First-principles data

SG4 gives the (010) surface of Ca<sub>3</sub>Cu<sub>4</sub>Si<sub>2</sub> (C2/m, No. 12) (8.0 Å film) (remark: doubtful: it includes the strain energy of another functional's geometry) a specific surface energy of 1.19 J/m2.